Calculated properties

At the DD-PBE0 on HSE06 geometries level, a defect pair of a carbon antisite on the silicon site and a vacant silicon site (C<sub>Si</sub>–Va<sub>Si</sub>) in 4H-SiC in P6<sub>3</sub>mc (4H polytype, charge -1, spin 3/2, on the hexagonal site of Si and the quasi-cubic site of Si, about Cs symmetry, nucleus: C with 3 Si at 1.83 Å, 3.63 Å from the atom with the most spin) shows an isotropic ¹³C hyperfine coupling a of 43.3 MHz, an axial ¹³C hyperfine coupling b (A∥ = a + 2b) of 15.3 MHz and a net spin on the atom (in its Voronoi cell) of 0.528 electrons. At the r2SCAN on HSE06 geometries level, a defect pair of arsenic at a substitutional site and a single vacancy (As<sub>C</sub>–Va<sub>C</sub>) in cubic diamond (C) (charge +1, spin 1, about D3d symmetry, nucleus: C with 3 C at 1.51 to 1.54 Å and 1 As at 2.02 Å, with the most spin, mean of 6 alike) (remark: in a test radical the isotropic part was over 25% off the all-electron value) shows an isotropic ¹³C hyperfine coupling a of 30.6 MHz and an axial ¹³C hyperfine coupling b (A∥ = a + 2b) of 10.5 MHz.